Simulation summary

Cu₂ZnGeS₂Se₂ (P1, triclinic)
functional: r2SCAN meta-GGA
density: 5.035 g/cm³
mean distance to the nearest neighbour: 2.309 Å
lattice constant a: 5.452 Å
lattice constant b: 5.456 Å
lattice constant c: 6.617 Å
mean distance from the Ge site to its 4 nearest neighbours: 2.333 Å

lithium aluminum oxide (LiAlO₂) (P6₃/mmc, hexagonal)
functional: HSE06 hybrid DFT
density: 2.831 g/cm³
mean distance to the nearest neighbour: 1.791 Å
lattice constant a: 2.862 Å
lattice constant c: 10.90 Å
mean distance from the Li site to its 2 nearest neighbours: 1.747 Å
observed: LiAlO2 (phase not stated): density = 2.554 g/cm³

strontium molybdenum selenide (Sr₃Mo₂Se₇) (I4/mmm, tetragonal)
functional: r2SCAN meta-GGA
density: 5.223 g/cm³
mean distance to the nearest neighbour: 2.704 Å
lattice constant a: 4.934 Å
lattice constant c: 26.32 Å
mean distance from the Mo site to its 5 nearest neighbours: 2.494 Å

Hf₂W intermetallic (C2/m, monoclinic)
functional: DFT (PBEsol)
density: 15.58 g/cm³
mean distance to the nearest neighbour: 2.753 Å
lattice constant a: 10.11 Å
lattice constant b: 4.721 Å
lattice constant c: 5.843 Å
β of the conventional cell: 124.2 °

scandium titanium bismuth phosphide (ScTi₃Bi₂P₂) (P3m1, trigonal), P3m1 site ordering, fraction of unlike pairs = 26%
functional: r2SCAN meta-GGA
density: 7.059 g/cm³
mean distance to the nearest neighbour: 2.593 Å
lattice constant a: 3.713 Å
lattice constant c: 26.34 Å

tantalum tungsten sulfide (TaWS₅) (C2/c, monoclinic)
functional: r2SCAN meta-GGA
density: 5.803 g/cm³
mean distance to the nearest neighbour: 2.329 Å
lattice constant a: 10.14 Å
lattice constant b: 7.407 Å
lattice constant c: 8.707 Å
β of the conventional cell: 113.3 °

tungsten niobium sulfide (WNb₂S₆) (P6̄m2, hexagonal)
functional: r²SCAN+D3(BJ)
density: 5.374 g/cm³
mean distance to the nearest neighbour: 2.446 Å
lattice constant a: 3.274 Å
lattice constant c: 18.71 Å
mean distance from the Nb site to its 6 nearest neighbours: 2.456 Å

ordered Mg₀.₂₅Zn₀.₇₅Se₀.₅Te₀.₅ (Pmm2, orthorhombic)
functional: DFT (PBEsol)
density: 5.026 g/cm³
mean distance to the nearest neighbour: 2.540 Å
lattice constant a: 4.188 Å
lattice constant b: 4.212 Å
lattice constant c: 11.87 Å
mean distance from the Mg site to its 4 nearest neighbours: 2.660 Å

Cd₅Zn₂Se₃Te₄ (Imm2, orthorhombic)
functional: DFT (PBEsol)
density: 7.150 g/cm³
mean distance to the nearest neighbour: 2.801 Å
lattice constant a: 4.016 Å
lattice constant b: 5.780 Å
lattice constant c: 28.82 Å
mean distance from the Cd site to its 6 nearest neighbours: 2.925 Å

VWS4 (C2/m)
functional: rVV10
density: 5.574 g/cm³
mean distance to the nearest neighbour: 2.392 Å
lattice constant a: 24.68 Å
lattice constant b: 3.220 Å
lattice constant c: 5.588 Å
β of the conventional cell: 103.1 °

Na₂TlAsO₄ (I4̄2m, tetragonal)
functional: HSE06 hybrid DFT
density: 5.081 g/cm³
mean distance to the nearest neighbour: 2.002 Å
lattice constant a: 5.749 Å
lattice constant c: 7.699 Å
mean distance from the As site to its 4 nearest neighbours: 1.702 Å

Mn₂FeSn intermetallic (P4/mmm, tetragonal)
functional: DFT (PBEsol)
density: 8.906 g/cm³
mean distance to the nearest neighbour: 2.652 Å
lattice constant a: 3.772 Å
lattice constant c: 3.728 Å
mean distance from the Sn site to its 12 nearest neighbours: 2.657 Å

KCaPO₄ (P2₁/c, monoclinic)
functional: DFT (PBEsol)
density: 2.464 g/cm³
mean distance to the nearest neighbour: 1.805 Å
lattice constant a: 8.692 Å
lattice constant b: 5.197 Å
lattice constant c: 20.79 Å
β of the conventional cell: 91.36 °

Ir2Pd2CoNi3Si4 (Amm2)
functional: r2SCAN meta-GGA
density: 10.60 g/cm³
mean distance to the nearest neighbour: 2.313 Å
lattice constant a: 3.509 Å
lattice constant b: 6.993 Å
lattice constant c: 12.06 Å

GaAsO₄ (P2₁/c, monoclinic)
functional: r2SCAN meta-GGA
density: 6.062 g/cm³
mean distance to the nearest neighbour: 1.836 Å
lattice constant a: 5.301 Å
lattice constant b: 4.451 Å
lattice constant c: 5.274 Å
β of the conventional cell: 113.3 °
observed: GaAsO4 (hexagonal, P3121): density = 4.2 g/cm³

ordered GaSe₀.₂₅S₀.₇₅ (C2/m, monoclinic), C2/m site ordering, fraction of unlike pairs = 50%
functional: HSE06+D3
density: 4.125 g/cm³
mean distance to the nearest neighbour: 2.347 Å
lattice constant a: 12.59 Å
lattice constant b: 7.270 Å
lattice constant c: 8.258 Å
β of the conventional cell: 104.7 °